First-principles data

silver hexafluorotantalate (R-3, #148) was studied in r2SCAN shifted to the HSE06 gap, where its n_⊥c (λ = 589 nm) equals 1.54 and its index of refraction along c at a wavelength of 589 nm equals 1.57.
Within r2SCAN, CaRh2Sn (Fm-3m, #225) is found to have an Im ε_inter at ħω = 3 eV of 14 and an Im ε_inter at ħω = 5 eV of 5.8.
LaNb8O14 (Pbam, #55) was studied in r2SCAN, where its lanthanum electric field gradient (V_zz) equals -14.4 ×10²¹ V/m², its η of the EFG at La equals 0.27, its unsigned quadrupole coupling constant (QCC) of La equals 71.8 MHz and its frequency of the uppermost La NQR line equals 15.3 MHz.
SrCaH4 (Pnma) was studied in r2SCAN, where its cell volume per atom equals 13.3 Å³ per atom.
Within r2SCAN, Ba2RhO4 (I41/acd, #142) is found to have a mean Rh spin magnetic moment including the spin polarization it induces of 0.98 μ_B.
ferrous titanate (P1, #1) was studied in r2SCAN+U, where its electron DOS effective mass equals 11 m₀, its effective density of states at the conduction band edge at 300 K equals 9.3e+20 cm^-3, its energy distance to the next-lowest conduction band with the same spin orientation equals 0.01 eV, its m_h equals 27 m₀, its density of states effective mass of holes equals 17 m₀ and its hole effective density of states (Nv) at 300 K equals 1.8e+21 cm^-3.
TiTa2S6 (C2/m, #12) was studied in r2SCAN+rVV10, where its CIELAB lightness L* equals 69, its CIELAB red-green coordinate a* equals -3, its CIELAB b* equals 21 and its CIELAB chroma C* equals 22.
C14H12N4O3S (P21, #4) was studied in r2SCAN+rVV10, where its n(C 2p) per atom summed over filled states equals 2.7, its centroid of the occupied C 2p PDOS (E_VBM = 0) equals -4.84 eV, its n(H 1s) per atom summed over filled states equals 0.7, its centroid of the occupied H 1s PDOS (E_VBM = 0) equals -5.69 eV, its n(O 2p) per atom summed over filled states equals 4.5 and its centroid of the occupied O 2p PDOS (E_VBM = 0) equals -3.59 eV.